Q: What does rev-vdW-DF2 give for MoO(CH3)Cl2 on Mo(110) (remark: a bond is so stretched that an adsorbate may be little more than its pieces; some starts fell apart, so it may be short-lived)?
A: The shortest bond from adsorbate Mo to surface Mo is 2.56 Å, the shortest bond from adsorbate C to surface Mo is 2.40 Å, the shortest bond from adsorbate H to surface Mo is 2.07 Å, the shortest bond from adsorbate Cl to surface Mo is 2.50 Å, the shortest bond from adsorbate O to surface Mo is 1.96 Å and the Mo-C bond length within the adsorbate is 2.15 Å.